DFT results

2H-MoS2 (space group P63/mmc), C on S's site next to interstitial H, 2H polytype, at the measured lattice, charge -1, atom: S with 3 Mo at 2.40 Å and 1 C at 2.75 Å, 2.8 Å from the defect; PBEsol ΔSCF on r²SCAN geometries (remark: such values missed their lab check, which had only other elements); S 2p core-level binding energy shift from the defect-free crystal -0.50 eV